According to DFT-r2SCAN, Mg4Nb2O9 (magnesium niobium oxide) [P-3c1, #165] has a distance to the next valence band of 0.00 eV.

According to r²SCAN+rVV10, Ba3As2 [I-42d] has an electron density of states mass of 0.43 m_e, an effective density of conduction states at 300 K of 7.2e+18 per cm³, a distance to the next conduction band of 0.41 eV, a hole mass of 0.85 m_e, a hole density of states mass of 1.2 m_e and an effective density of valence states at 300 K of 3.5e+19 per cm³.

According to DFT-r2SCAN, Y6CoSn2 [Imm2] has a volume of 28 Å³ per atom.

According to r²SCAN + spin-orbit coupling, Fr2Li2SiO4 [P-1, #2] has a valence spin splitting of 0.00 meV, a valence spin splitting coefficient α of 0.00 eV Å, a conduction spin splitting of 0.00 meV and a conduction spin splitting coefficient α of 0.00 eV Å.

At the DFT-r2SCAN level, the Th-Ag compound Th2Ag [I4/mcm, #140] shows a states at the Fermi level per eV per atom of its element (Th 6d) of 1.17, a states at the Fermi level per eV per atom of its element (Th 5f) of 0.39 and a states at the Fermi level per eV per atom of its element (Ag 4d) of 0.083.

According to DFT-r2SCAN, the Tm-Pd-In compound TmPdIn [P-62m, #189] has a wavelength (dip in reflectance) of 550 nm and a reflectance (dip in reflectance) of 45 %.

At the DFT-r2SCAN level, the La-Ni-Zn compound La3Ni2Zn4 [C2/m, #12] shows an electrons per atom (filled shells, La 5d) of 2.6, a band centre from the Fermi level (filled shells, La 5d) of -2.05 eV, an electrons per atom (filled shells, La 4f) of 0.2, a band centre from the Fermi level (filled shells, La 4f) of -1.32 eV, an electrons per atom (filled shells, Ni 3d) of 8.9 and a band centre from the Fermi level (filled shells, Ni 3d) of -1.68 eV.

According to DFT-r2SCAN, HfZr2In [P4/mmm] has a unscreened plasma energy of free electrons of 4.43 eV, a least unscreened plasma energy over polarisations of 4.24 eV, a lowest plasmon of 15.58 eV, a sunlight absorbed by an opaque piece of 43 %, a daylight through a 10 nm film of 25 % and a width of hyperbolic range of 0.00 eV.

At the r²SCAN+U level, CuMnSbO6 [P42nm, #102] shows a largest spin moment within a sphere of 2.59 μB and a best other order less best altermagnet of -19 meV per magnetic atom.

According to DFT-r2SCAN, the Nb-Fe-Ni compound Nb2Fe3Ni [P63/mmc, #194] has an absorption of a small sphere in water (400 to 700 nm) of 11 μm²/μm³ and an absorption of a small sphere in water (700 to 1350 nm) of 3.2 μm²/μm³.

According to DFT-r2SCAN, TiVH4 (titanium vanadium hydride) [P4/mmm, #123] has a site moments (Ti) of -0.07 μB and a site moments (V) of 1.34 μB.

At the DFT-r2SCAN level, CaC2O4 [C2/m] shows an electrons per atom (filled shells, C 2p) of 1.8, a band centre from the valence band top (filled shells, C 2p) of -6.27 eV, an electrons per atom (filled shells, O 2p) of 4.8 and a band centre from the valence band top (filled shells, O 2p) of -3.25 eV.